Calculated properties

Compound  Symmetry  Case  Theory  Volume [Å³/atom]
triclinic Hg₄Zn₄Se₅S₃  P1  -  MACE-MPA-0 (machine-learned potential)  25.6
GaAl2P3  P3m1  at 2 GPa  r2SCAN meta-GGA  20.0